[r2SCAN] Ca2Cu2In (Cmmm): real relative permittivity (n² − k²) at 633 nm = -10, ε″(633 nm) = 9.1
[r2SCAN] PdAu2Sn2 (No. 15), 119Sn Mössbauer spectroscopy: δ(Sn) relative to CaSnO3 or SnO2 = 2.39 mm/s, tin quadrupole splitting Δ = -0.75 mm/s, Vzz(Sn) = 8.58 ×10²¹ V/m², tin electric field gradient (EFG) asymmetry parameter = 0.55
[r2SCAN] ScCoAl4 (No. 51): unscreened Drude ħω_p = 2.35 eV, smallest principal value of unscreened ħω_p = 2.29 eV, lowest volume plasmon energy Ep = 16.09 eV, −ε′/ε″ (633 nm) = 0.09, solar absorptance of an opaque sample = 42 %, visible light transmittance of a 10 nm film = 21 %
[r2SCAN] Fe4Co3 (No. 139) (remark: metallic, and in good metals electrons carry most of the heat): Pugh's ratio B/G = 1.80, vl = 6.46 km/s, transverse acoustic velocity = 3.65 km/s, average sound velocity = 4.06 km/s, ΘD = 536 K, κph,min = 1.5 W m⁻¹ K⁻¹
[r2SCAN] ScVPt6 (No. 123): V/N = 15.3 Å3/atom
[r2SCAN] Zr2Ru5B2Sb (No. 127): CIE 1976 lightness = 77, a* = -2, colour coordinate b* = 0.00, C* value in CIELAB color space = 2
[r2SCAN+U] Bi2FeF8 (No. 12): Fe–F nearest-neighbor distance = 1.99 angstrom, Bi–F nearest-neighbor distance = 2.15 angstrom
[r2SCAN] Mg2PtZn6 (No. 12): ρλ along the worst axis = 19.8 ×10⁻¹⁶ Ω m²
[r2SCAN+U] Na2CaCoO4 (No. 82): absolute value of the nuclear quadrupole coupling constant of cobalt = 52.4 MHz, highest ν_NQR(Co) = 11.2 MHz, Vzz(O) = 8.14 ×10²¹ V/m², oxygen electric field gradient (EFG) asymmetry parameter = 0.64, absolute value of the nuclear quadrupole coupling constant of oxygen = 5.04 MHz, highest ν_NQR(O) = 1.42 MHz
[r2SCAN] Sc2Ni9Al (No. 123): reflectivity (450 nm) = 57 %, reflectivity (550 nm) = 62 %, reflectivity (633 nm) = 65 %, reflectivity (650 nm) = 64 %
[r2SCAN] Rb2CaTa2O7 (No. 139): calculated minimum direct energy gap = 3.12 eV, calculated SOC-corrected band gap = 2.58 eV
[r2SCAN+rVV10] Ba2Ni2Cu (No. 166): average volume of barium atoms by Bader partitioning = 44.2 Å^3, average volume of nickel atoms by Bader partitioning = 16.5 Å^3, average volume of copper atoms by Bader partitioning = 17.4 Å^3
[r2SCAN+rVV10] RbK2GaI4 (No. 10): calculated minimum direct energy gap = 3.52 eV, calculated SOC-corrected band gap = 3.37 eV
[HSE06] Mn3TiS6 (No. 146): calculated Eg = 0.00 eV
[r2SCAN] Mg3Al13 (No. 38): ρλ along the worst axis = 8.41 ×10⁻¹⁶ Ω m²
[r2SCAN+rVV10] C5H9N2O8Tb (No. 20) (remark: 4f levels left out): band gap pressure coefficient = -17.8 meV/GPa, calculated change in band gap per unit volumetric strain = 0.72 eV, calculated V(∂Eg^dir/∂V) = 0.37 eV, inverse volume compressibility = 40.5 GPa
[r2SCAN] Sc3NTe3 (No. 14): Sc–N nearest-neighbor distance = 2.07 angstrom, Sc–Te nearest-neighbor distance = 2.89 angstrom
[HSE06] Ba3Ga2SnGe (No. 44): calculated Eg = 0.00 eV
[r2SCAN] Ca5ScZn6 (Cmmm): E_form = -0.24 eV atom⁻¹
[r2SCAN+U] MgVBO4 (No. 63): magnetic moment per atom = 0.00 μB/atom
[r2SCAN shifted to the HSE06 gap with spin–orbit coupling] Bi3InS6 (No. 160): calculated E_onset − Eg = 0.16 eV, direct optical absorption onset E_onset at 10 μm⁻¹ = 1.90 eV, absorption coefficient at 589 nm from direct transitions = 19 per μm, η_max of an ideal 0.5 μm thick solar cell (direct transitions only) = 24.3 %
[r2SCAN] LaAg2Ga2 (P4/nmm): imaginary part of the interband dielectric function at 3 eV = 8.5, imaginary part of the interband dielectric function at 5 eV = 7.4
[r2SCAN] Ti2PdPtIn2 (No. 187): calculated Eg = 0.00 eV
[r2SCAN] La2Pd6Ge (C2/m): CIE 1976 lightness = 75, a* = 3, colour coordinate b* = 2, C* value in CIELAB color space = 4